r2SCAN+U gives TiCrPdO6 in P42nm, no. 102 (remark: without scattering by spins) a r2SCAN+U phonon thermal conductivity in the a direction at room temperature from Boltzmann transport theory of 9.92 W m⁻¹ K⁻¹, a r2SCAN+U phonon thermal conductivity in the b direction at room temperature from the Boltzmann transport equation of 9.92 W m⁻¹ K⁻¹, a r²SCAN+U Boltzmann transport lattice thermal conductivity κ_lat along [001] at room temperature of 9.94 W m⁻¹ K⁻¹, a r2SCAN+U Boltzmann-transport lattice thermal conductivity κl along the highest-κ direction at room temperature of 9.94 W m⁻¹ K⁻¹ and an average κL at room temperature without isotope scattering (r2SCAN+U, phonon BTE) of 10.00 W m⁻¹ K⁻¹.
G0W0 from r2SCAN gives ZnCu5P in P4/mmm, no. 123 an inelastic lifetime τ of 2 eV electrons in the G0W0 approximation of 10.6 fs, a single-shot GW inelastic MFP of excited electrons at 2 eV of 9.5 nm, a single-shot GW inelastic MFP of excited electrons at 5 eV of 3.2 nm, a hot-hole lifetime at 2 eV (G0W0) of 12.3 fs and a G0W0 hole inelastic mean free path at 2 eV of 2.8 nm.